First-principles data

CeKON (R3m, no. 160)
functional: DFT (r2SCAN)
hole effective mass in the ab plane: 2.2 m₀

SrMg2As2O8 (P-1, no. 2)
functional: DFT (r2SCAN)
mh* at 9° from [1−11]: 15 m₀
mh* at 12° from [1−1−1]: 18 m₀
mh* at 28° from [110]: 22 m₀

RbBrCl (I4/mmm, no. 139)
functional: r²SCAN+rVV10
hole effective mass in the ab plane: 5.7 m₀
mh* along c: 1.1 m₀

Cu2SiTe2Se (Cmc21, no. 36)
functional: DFT (r2SCAN)
effective mass of holes in the a direction: 0.48 m₀
hole effective mass along b: 0.66 m₀
mh* along c: 0.84 m₀

C8H14MgN4O8 (P21/c, no. 14)
functional: r²SCAN+rVV10
hole effective mass at 3° from the a* axis: 18 m₀
hole effective mass along b: 23 m₀

MnZnGe2O6 (P21/c, no. 14)
functional: r²SCAN+U
hole effective mass along b: 13 m₀
hole effective mass at 13° from the a* axis: 18 m₀

SnBa3S4 (Pmm2, no. 25)
functional: r²SCAN+rVV10
mh* along c: 0.43 m₀
hole effective mass along b: 0.71 m₀
effective mass of holes in the a direction: 0.82 m₀

U2YO6 (Imm2, no. 44)
functional: r²SCAN+U
hole effective mass along b: 6.1 m₀
mh* along c: 48 m₀

Au2F5 (P-1, no. 2)
functional: DFT (r2SCAN)
hole effective mass mh* at 11° from [001]: 1.2 m₀
hole effective mass at 22° from the a* axis: 3.4 m₀
mh* at 11° from [110]: 6.6 m₀

MnY2SbO7 (Imma, no. 74)
functional: r²SCAN+U
mh* along c: 0.95 m₀
hole effective mass along b: 4.0 m₀
effective mass of holes in the a direction: 6.6 m₀

FeInB2O6 (R-3, no. 148)
functional: r²SCAN+U
hole effective mass in the ab plane: 1.6 m₀
mh* along c: 4.3 m₀

RbNi4P3O12 (Pnnm, no. 58)
functional: r²SCAN+U
mh* along c: 0.91 m₀
hole effective mass along b: 38 m₀

AlCaSiH (P3m1, no. 156)
functional: DFT (r2SCAN)
hole effective mass in the ab plane: 0.42 m₀
mh* along c: 0.49 m₀

GeSiSe3 (C2/m, no. 12)
functional: r²SCAN+rVV10
hole effective mass along b: 0.33 m₀
hole effective mass at 5° from the a* axis: 3.9 m₀
hole effective mass mh* at 5° from [001]: 13 m₀

TiMn2Na2S6 (C2/m, no. 12)
functional: DFT (r2SCAN)
hole effective mass along b: 1.9 m₀
hole effective mass at 8° from the a axis: 2.2 m₀
valence-band hole effective mass at an angle of 8° to the reciprocal axis c*: 15 m₀

C18H14N2O4Zn (C2/c, no. 15)
functional: r²SCAN+rVV10
hole effective mass along [101]: 5.2 m₀

In2K2Te3 (C2/m, no. 12)
functional: r²SCAN+rVV10
valence-band hole effective mass at an angle of 3° to the reciprocal axis c*: 0.35 m₀
hole effective mass at 3° from the a axis: 2.2 m₀
hole effective mass along b: 2.2 m₀

K3In3SnBr8 (R-3m)
functional: r²SCAN+rVV10
hole effective mass in the ab plane: 2.5 m₀
mh* along c: 7.2 m₀

AgBaAsTe3 (P21/m, no. 11)
functional: r²SCAN+rVV10
hole effective mass along b: 0.26 m₀
hole effective mass at 4° from the a axis: 1.2 m₀
valence-band hole effective mass at an angle of 4° to the reciprocal axis c*: 4.3 m₀

SnMnSr2Cl8 (P2/m, no. 10)
functional: r²SCAN+U+rVV10
mh* at 2° from [101]: 1.0 m₀
hole effective mass along b: 1.1 m₀
mh* at 4° from [10−1]: 7.2 m₀

Ca3BiRu4O14 (R-3m)
functional: DFT (r2SCAN)
hole effective mass in the ab plane: 0.55 m₀
mh* along c: 46 m₀

NZP-type CsHf2P3O12
functional: DFT (r2SCAN)
hole effective mass in the ab plane: 7.5 m₀
mh* along c: 8.2 m₀

InCo4O8 (C2/m, no. 12)
functional: r²SCAN+U
hole effective mass at 3° from the a axis: 1.4 m₀
hole effective mass along b: 4.2 m₀
valence-band hole effective mass at an angle of 3° to the reciprocal axis c*: 43 m₀

TiZnCsOF5 (Imma, no. 74)
functional: DFT (r2SCAN)
effective mass of holes in the a direction: 0.62 m₀
hole effective mass along b: 4.1 m₀
mh* along c: 14 m₀

Ca6Co5O15 (C2)
functional: r²SCAN+U
valence-band hole effective mass at an angle of 15° to the reciprocal axis c*: 12 m₀
hole effective mass at 15° from the a axis: 15 m₀

CuRb5P2 (R-3m, no. 166)
functional: r²SCAN+rVV10
hole effective mass in the ab plane: 1.7 m₀
mh* along c: 1.6 m₀

C2H12FN6O3P (Cm, no. 8)
functional: r²SCAN+rVV10
hole effective mass along b: 1.9 m₀
mh* along c: 3.0 m₀

Sc2LaRb3Se6 (C2/m, no. 12)
functional: r²SCAN+rVV10
effective mass of holes in the a direction: 0.54 m₀
hole effective mass along b: 0.59 m₀
out-of-plane hole effective mass (⊥ ab): 4.2 m₀

EuRb2Br4 (Pbam, no. 55)
functional: r²SCAN+rVV10
mh* along c: 47 m₀

PuMgBr6 (P-31m, no. 162)
functional: r²SCAN+rVV10
hole effective mass in the ab plane: 4.2 m₀
mh* along c: 1.7 m₀

C13H13FN2O3 (P-1, no. 2)
functional: r²SCAN+rVV10
hole effective mass at 3° from the a axis: 3.5 m₀
effective hole mass at 7 degrees from the direction perpendicular to the a–c plane: 11 m₀
hole effective mass mh* at 11° from [001]: 45 m₀

CsPbYBr6 (P312)
functional: r²SCAN+rVV10
hole effective mass in the ab plane: 4.3 m₀
mh* along c: 9.6 m₀